Computed values

## hafnium–thallium neutral-atom pair in isolation, zero of energy at infinitely separated atoms, lowest electronic state obtained
scalar-relativistic ωB97M-V results
remark: not checked against measurements
interaction energy at a separation of 0.45 Å: 7705.6 eV
interaction energy at a separation of 0.5 Å: 5402.4 eV
interaction energy at a separation of 0.6 Å: 2756.0 eV
interaction energy at a separation of 0.7 Å: 1522.6 eV
interaction energy at a separation of 0.8 Å: 880.2 eV
interaction energy at a separation of 0.9 Å: 527.2 eV

## tantalum–mercury neutral-atom pair in isolation, zero of energy at infinitely separated atoms, lowest electronic state obtained
scalar-relativistic MP2 results
remark: not checked against measurements; lacks spin-orbit coupling, which matters here
interaction energy at a separation of 1.2 Å: 128.3 eV
interaction energy at a separation of 1.3 Å: 83.37 eV
interaction energy at a separation of 1.4 Å: 54.78 eV
interaction energy at a separation of 1.5 Å: 36.29 eV
interaction energy at a separation of 1.6 Å: 24.14 eV
interaction energy at a separation of 1.8 Å: 10.61 eV

## lutetium–mercury neutral-atom pair in isolation, zero of energy at infinitely separated atoms, lowest electronic state obtained
scalar-relativistic r2SCAN results
remark: not checked against measurements
interaction energy at a separation of 2.8 Å: -0.320 eV

## rhenium–iridium neutral-atom pair in isolation, zero of energy at infinitely separated atoms, lowest electronic state obtained
scalar-relativistic r2SCAN results
remark: not checked against measurements
interaction energy at a separation of 1 Å: 292.9 eV